Computed values

- SrIrGa₆ (P4/mmm, No. 123): r²SCAN field gradient Vzz (Ir) 3.73 ×10²¹ V/m², field gradient's asymmetry (Ir) 0.00
- LaIr₂P₂ (I4/mmm, No. 139): r²SCAN field gradient Vzz (Ir) 5.71 ×10²¹ V/m², field gradient's asymmetry (Ir) 0.00
- pyrochlore iridate Eu₂Ir₂O₇: r²SCAN field gradient Vzz (Ir) -16.3 ×10²¹ V/m², field gradient's asymmetry (Ir) 0.00, quadrupole coupling size (Ir) 321 MHz, highest NQR line (Ir) 161 MHz
- SrScPt2Zn (I-4m2): r²SCAN field gradient Vzz (Pt) -24.4 ×10²¹ V/m², field gradient's asymmetry (Pt) 0.93
- Sc3CuAu2Zn3 (P-62m): r²SCAN field gradient Vzz (Au) 20.0 ×10²¹ V/m², field gradient's asymmetry (Au) 0.00, quadrupole coupling size (Au) 264 MHz, highest NQR line (Au) 132 MHz
- Sc₃PdN (Cmcm, No. 63): r²SCAN field gradient Vzz (N) 0.71 ×10²¹ V/m², field gradient's asymmetry (N) 0.68, quadrupole coupling size (N) 0.351 MHz, highest NQR line (N) 0.323 MHz
- CaFeIrSi₂ (I4̄m2, No. 119): r²SCAN field gradient Vzz (Ir) 4.73 ×10²¹ V/m², field gradient's asymmetry (Ir) 0.85, quadrupole coupling size (Ir) 93.4 MHz, highest NQR line (Ir) 52.0 MHz
- Pd₄AuAs (C2/m, No. 12): r²SCAN field gradient Vzz (Au) 11.0 ×10²¹ V/m², field gradient's asymmetry (Au) 0.79, quadrupole coupling size (Au) 146 MHz, highest NQR line (Au) 80.3 MHz
- ScTi₂AuN (P4/mmm, No. 123): r²SCAN field gradient Vzz (Au) -2.72 ×10²¹ V/m², field gradient's asymmetry (Au) 0.28, quadrupole coupling size (Au) 36.0 MHz, highest NQR line (Au) 18.2 MHz
- Ca₂HfPt₄Ge₃ (P4̄m2, No. 115): r²SCAN field gradient Vzz (Hf) 4.43 ×10²¹ V/m²
- K4HgAs2 (R-3m): r²SCAN+rVV10 field gradient Vzz (Hg) -70.3 ×10²¹ V/m², field gradient's asymmetry (Hg) 0.00, quadrupole coupling size (Hg) 657 MHz, highest NQR line (Hg) 329 MHz
- Y₃RhPt₂InSn₂ (Amm2, No. 38): r²SCAN field gradient Vzz (Pt) 42.5 ×10²¹ V/m², field gradient's asymmetry (Pt) 0.12
- MgPtIn₄ (Cmcm, No. 63): r²SCAN field gradient Vzz (Pt) -5.83 ×10²¹ V/m², field gradient's asymmetry (Pt) 0.57
- CaAuZnAl2 (I4mm): r²SCAN field gradient Vzz (Au) -7.55 ×10²¹ V/m², field gradient's asymmetry (Au) 0.00
- Sr₂RhIrAl₄ (Amm2, No. 38): r²SCAN field gradient Vzz (Ir) 21.9 ×10²¹ V/m², field gradient's asymmetry (Ir) 0.09, quadrupole coupling size (Ir) 433 MHz, highest NQR line (Ir) 217 MHz
- hexagonal perovskite Ba₃NiIr₂O₉: r²SCAN+U field gradient Vzz (Ni) -0.06 ×10²¹ V/m², quadrupole coupling size (Ni) 0.245 MHz, highest NQR line (Ni) 0.123 MHz, field gradient Vzz (Ir) -4.41 ×10²¹ V/m², field gradient's asymmetry (Ir) 0.00